We ran r2SCAN+rVV10 on PdGaF7 in P-1 and found that its enthalpy of formation is -2.01 eV/atom.
When Fe2MnGe in Cmcm, #63 is calculated with DFT-r2SCAN, the mass density is 7.82 g/cm³, the energy above the lowest-energy combination of other phases is 61 meV per atom, the cohesive energy Ec is 4.17 eV/atom and the density of states at the Fermi level is 0.70 per eV per atom.
When olivine-type CaMnGeO4 is calculated with r2SCAN+U, for its lowest face, the surface energy is 0.71 J m-2 and the ionisation energy (IE) for this crystal face is 5.13 eV.
When CoSi2O6 in C2, #5 is calculated with r2SCAN+U, the enthalpy of formation is -2.22 eV/atom.
When HfTaMoBi in I4/mmm, #139 is calculated with DFT-PBEsol, the volume per atom is 21.6 Å^3/atom.
When Na2Zn3Sn2S8 in P-4, #81 is calculated with the study of doping limits (r2SCAN, against HSE06's band edges), the Fermi-level limit for hole doping, measured upward from the top of the valence band is 0.96 eV, the n-type doping limit below the conduction band minimum is 0.64 eV and the lesser of the p-type doping limit above EV and the n-type doping limit below EC is 0.64 eV.
We ran r2SCAN+rVV10 on CsSc5Zr2Te12 in C2/m, #12 and found that its mass density is 4.90 g/cm³, its energy above the lowest-energy combination of other phases is 33 meV per atom and its cohesive energy Ec is 4.52 eV/atom.
When CsY30N30 in Fmmm is calculated with r2SCAN+rVV10, the weighted surface energy of the Wulff shape is 0.37 J m-2, the proportion of the equilibrium particle surface occupied by the dominant facet type is 79 %, the particle flatness (Wulff model) is 7.57, the Wulff shape elongation is 1, the Wulff shape sphericity Ψ is 0.50 and the 5 nm particle formation energy is -1.825 eV/atom.